formula  space group  system  method  remark  result
Zr3Te4  R-3m  -  DFT (LDA)  -  theoretical band gap 0.00 eV
Co2NiCu  P-6m2  -  DFT (LDA)  doubtful: it includes the strain energy of another functional's geometry  heat of formation 0.13 eV/atom
B3N2P  Cm  -  mBJ  -  electron effective mass m* 0.51 mₑ
GeSnS2Se2  -  sheet, +2.4% biaxial strain in its plane  PET-OMAD-S (machine-learned potential)  -  elastic strain energy 11.68 meV per atom; mean in-plane 2D stress (positive = tensile) 1.964 N/m